Calculated properties

1. monoclinic hafnium oxide in #14, O_i-Zr_Hf: PBE0 binding energy (positive if they attract) (Zr_Hf(0) + O_i(+2) → Zr_Hf–O_i(+2)) 0.04 eV, binding energy (positive if they attract) (Zr_Hf(0) + O_i(0) → Zr_Hf–O_i(0)) 0.06 eV, binding energy (positive if they attract) (Zr_Hf(0) + O_i(-2) → Zr_Hf–O_i(-2)) 0.07 eV